Within r2SCAN, VNiRuAl [F-43m] is found to have a permittivity at 633 nm (ε1) of 8.3 and a permittivity at 633 nm (ε2) of 23.
Within r2SCAN, BaAu4Zn2 [I4/mmm] is found to have a permittivity at 633 nm (ε1) of -3.5 and a permittivity at 633 nm (ε2) of 25.
Within r2SCAN, orthorhombic Ni$_{3}$Pr$_{2}$Ge$_{5}$ [Ibam] is found to have a permittivity at 633 nm (ε1) of 1.7 and a permittivity at 633 nm (ε2) of 20.
Within r2SCAN+rVV10, orthorhombic NiNbTeSe [Pmna] is found to have a permittivity at 633 nm (ε1) of 9.2 and a permittivity at 633 nm (ε2) of 15.
orthorhombic MoTi [Cmmm] was studied in r2SCAN, where its permittivity at 633 nm (ε1) equals -6.5 and its permittivity at 633 nm (ε2) equals 27.
Within r2SCAN, rhombohedral GaCuMgBa [R3m] is found to have a permittivity at 633 nm (ε1) of -6.0 and a permittivity at 633 nm (ε2) of 11.
Within r2SCAN, Hf3Pt2AuZn3 [P-62m] is found to have a permittivity at 633 nm (ε1) of 9.1 and a permittivity at 633 nm (ε2) of 27.
Within r2SCAN, monoclinic In$_{2}$Zn$_{2}$Rh$_{3}$ [C2/m] is found to have a permittivity at 633 nm (ε1) of -4.9 and a permittivity at 633 nm (ε2) of 17.
Within r2SCAN, orthorhombic Ir$_{5}$LaP$_{2}$ [Immm] is found to have a permittivity at 633 nm (ε1) of 7.6 and a permittivity at 633 nm (ε2) of 29.
Within r2SCAN, monoclinic Ga$_{3}$Zn$_{9}$La [C2/m] is found to have a permittivity at 633 nm (ε1) of -24 and a permittivity at 633 nm (ε2) of 38.
Within r2SCAN, trigonal Ga$_{2}$MoV$_{3}$C$_{2}$ [P3m1] is found to have a permittivity at 633 nm (ε1) of 7.7 and a permittivity at 633 nm (ε2) of 20.
Within r2SCAN, hexagonal NiZr$_{4}$C$_{3}$ [P6$_{3}$/mmc] is found to have a permittivity at 633 nm (ε1) of -0.56 and a permittivity at 633 nm (ε2) of 24.
Within r2SCAN+rVV10, tetragonal Sr$_{2}$BaSiO [P4/mmm] is found to have a permittivity at 633 nm (ε1) of 7.8 and a permittivity at 633 nm (ε2) of 9.4.
Within r2SCAN, Mg3PdBi [P21/m] is found to have a permittivity at 633 nm (ε1) of 0.71 and a permittivity at 633 nm (ε2) of 25.
tetragonal Cu$_{4}$FeSc$_{5}$ [P4/mmm] was studied in r2SCAN, where its permittivity at 633 nm (ε1) equals -1.9 and its permittivity at 633 nm (ε2) equals 7.9.
Within r2SCAN, Ag2In6Sn [C2/m] is found to have a permittivity at 633 nm (ε1) of -26 and a permittivity at 633 nm (ε2) of 20.
orthorhombic Sn$_{5}$MgCa [Cmmm] was studied in r2SCAN, where its permittivity at 633 nm (ε1) equals -21 and its permittivity at 633 nm (ε2) equals 24.
Within r2SCAN, rhombohedral Al$_{12}$Pt$_{6}$Ca [R$\bar{3}$m] is found to have a permittivity at 633 nm (ε1) of 11 and a permittivity at 633 nm (ε2) of 27.
LaCu2Ag [Cmcm] was studied in r2SCAN, where its permittivity at 633 nm (ε1) equals -8.6 and its permittivity at 633 nm (ε2) equals 10.
orthorhombic PtRh$_{2}$W [Ama2] was studied in r2SCAN, where its permittivity at 633 nm (ε1) equals 17 and its permittivity at 633 nm (ε2) equals 41.
tetragonal Ir$_{3}$MgSr$_{2}$As$_{4}$ [P$\bar{4}$m2] was studied in r2SCAN, where its permittivity at 633 nm (ε1) equals -2.7 and its permittivity at 633 nm (ε2) equals 8.0.
Within r2SCAN, rhombohedral SnPd$_{4}$Mg$_{2}$Ca [R$\bar{3}$m] is found to have a permittivity at 633 nm (ε1) of -6.5 and a permittivity at 633 nm (ε2) of 11.
orthorhombic Ru$_{6}$TiSc$_{5}$ [Immm] was studied in r2SCAN, where its permittivity at 633 nm (ε1) equals 8.1 and its permittivity at 633 nm (ε2) equals 13.
orthorhombic ordered YTe$_{0.75}$Se$_{0.25}$ [Cmmm] was studied in r2SCAN+rVV10, where its permittivity at 633 nm (ε1) equals -2.6 and its permittivity at 633 nm (ε2) equals 6.3.
Within r2SCAN, orthorhombic SnPtPd$_{4}$ [Cmmm] is found to have a permittivity at 633 nm (ε1) of -8.8 and a permittivity at 633 nm (ε2) of 21.
Within r2SCAN, tetragonal MnWYSi$_{2}$ [I$\bar{4}$m2] is found to have a permittivity at 633 nm (ε1) of 5.9 and a permittivity at 633 nm (ε2) of 21.
Within r2SCAN, hexagonal TlPdHo [P$\bar{6}$2m] is found to have a permittivity at 633 nm (ε1) of 3.6 and a permittivity at 633 nm (ε2) of 18.
Within r2SCAN, tetragonal Al$_{15}$AuCu$_{4}$La$_{5}$ [I4mm] is found to have a permittivity at 633 nm (ε1) of -2.5 and a permittivity at 633 nm (ε2) of 26.
Ti2InC [R3m] was studied in r2SCAN, where its permittivity at 633 nm (ε1) equals 5.9 and its permittivity at 633 nm (ε2) equals 18.
Within r2SCAN+U, tetragonal Co$_{2}$O$_{5}$P [I4$_{1}$/amd] is found to have a permittivity at 633 nm (ε1) of 1.7 and a permittivity at 633 nm (ε2) of 1.1.
Within r2SCAN, cubic Rh$_{7}$Ca$_{4}$Sb$_{6}$ [Im$\bar{3}$m] is found to have a permittivity at 633 nm (ε1) of -1.5 and a permittivity at 633 nm (ε2) of 19.
Sc8As4S3 [C2/m] was studied in r2SCAN, where its permittivity at 633 nm (ε1) equals 4.3 and its permittivity at 633 nm (ε2) equals 4.8.